Computed values

When GeScTe₃ in P3̄1m is calculated with DFT-LDA (remark: without LO-TO splitting), the maximum zone-center phonon frequency (no LO-TO splitting) is 293 cm^-1. We ran PET-MAD-S 1.6+D3(BJ) (machine-learned potential) on ordered BCl₀.₅Br₂.₅ in Pm (at p = 2 GPa) (remark: without LO-TO splitting) and found that its maximum zone-center phonon frequency (no LO-TO splitting) is 884 cm^-1.